First-principles data

| Compound | Case | Functional | Remark | Segregation energy from the same sort of site in bulk NiAl (negative if bound) at the most stable site [eV] |
|---|---|---|---|---|
| W on the Ni site at the Σ3 (112)[1-10] symmetric tilt grain boundary of CsCl-type NiAl | 1.24 solute atoms per nm² | RPBE | not checked against measurements | -0.52 |